DFT results

Al2SbAs (R3m), -1.6% biaxial strain in the (0001) plane by PBE => atomic volume 26.2 Å3/atom